compound	space group	case	functional	result	measured
trigonal NaCa6Mn7Te14	P-3	-	r2SCAN meta-GGA	V/N 28.4 Å^3/atom	-
monoclinic NaSr2TcO6	P2_1/c	-	DD-r2SCANH with spin-orbit coupling	calculated E_gap 3.30 eV	-
tetragonal V5Rh3	P-4m2	j: 0.9, double counting: fixed, bands: pbesol, kelvin: 600	PBEsol+DMFT at 600 K with J = 0.9 eV and a fixed double counting, paramagnetic	paramagnetic DMFT band gap 0.0 eV; DMFT quasiparticle mass enhancement m*/mb 1.52; linear specific-heat coefficient γ (DMFT, per f.u.) 44.7 mJ/(mol K²); largest long-time local moment (z component, paramagnetic DMFT) 0.55 μ_B; largest unscreened (instantaneous) local moment along one axis within DMFT 2.13 μ_B	-
orthorhombic Cu4WO5	Cmc2_1	-	r2SCAN meta-GGA	magnetization M 0.00 Bohr magnetons per atom	-
trigonal Li2ZnS2	P3m1	spin-paired calculation	r2SCAN meta-GGA	calculated lowest direct bandgap 2.77 eV	-
rock-salt LiF	-	-	QSGW with the vertex	QP energy gap at the vertex-corrected QSGW level 15.91 eV; lowest direct QP bandgap (QSGW incl. vertex correction) 15.91 eV	band gap = 14.2 eV (bulk), band gap = 14.0 eV (approximate value)
orthorhombic ZrSe2	Pmmn	-	r2SCAN+rVV10	magnetization M 0.00 Bohr magnetons per atom	-
Sc4Mg3Ag3	Pmm2	-	r2SCAN meta-GGA	calculated E_gap 0.00 eV	-